Simulation summary

According to r2SCAN, Ru at the Σ5 (310)[001] symmetric tilt grain boundary in bcc W (substituting on the most open W site, one solute atom per 0.79 nm²) (remark: this method missed its lab check) has a segregation energy from a substitutional site in bulk W (negative if bound) of -0.69 eV.

According to r2SCAN, S-segregated W(001)/TiN(001) coincidence interface (one solute atom per 0.80 nm², matched at 8:9 surface cells, rotated by 45°, TiN strained by -0.2% and -0.2%) (remark: not checked against measurements; an idealized interface, with no sites tried inside the TiN) has a segregation energy from a substitutional site in bulk W (negative if bound) (most stable site) of -4.03 eV.